When the tetragonal CdHgTe₂(112) surface (#115) (CdHgTe2 termination above CdHgTe2) is calculated with r2SCAN+rVV10, the surface energy is 0.3 J m⁻².
When Sc on C's site in 4H-SiC (P63mc) (site 2b at 1/3 2/3 0.44) is calculated with HSE (remark: further charges may be stable), the ε(-/0) − E_v is 2.94 eV and the E_c − ε(-/0) is 0.20 eV. When SiC (6H, P63mc) is measured, the defect level above the valence band is 0.55 eV (for Sc, acceptor, thermal ionisation energy, one of two values, Hall or admittance spectroscopy).
We ran r²SCAN on the hexagonal AuCaSb(101̄0) surface (#186) (half a plane of Ca termination above AuSb) and found that its workfunction is 2.2 eV.
When As substituting for Se (As_Se) in orthorhombic CoPSe (#61) is calculated with r2SCAN with HSE06 band edges, the ε(-/0) − E_v is 0.01 eV and the E_c − ε(-/0) is 1.45 eV.
We ran r²SCAN on the hexagonal Hf(101̄2) surface (#194) (Hf termination above 2 Hf) and found that its workfunction is 4.1 eV. When Hf (Im-3m) is measured, the work function is 3.53 eV (above the allotropic transition point).
We ran HSE on H in an interstitial position (Hᵢ) in triclinic Nb₃Sc₁₁O₂₄ (#1) (remark: further charges may be stable) and found that its ε(-/+) − E_v is 3.83 eV and its E_c − ε(-/+) is 0.97 eV.
We ran r2SCAN with HSE06 band edges on interstitial H in Be2PN3 (Cmc21) (in the growth that favours it most) and found that its formation energy (E_F = E_g/2) is 2.35 eV.
We ran r²SCAN on the orthorhombic WGd₂O₆(120) surface (#19) (half a plane of O termination above half a plane of O and O) and found that its atom-projected moment m of the Gd atoms closest to the surface is 6.81 Bohr magnetons.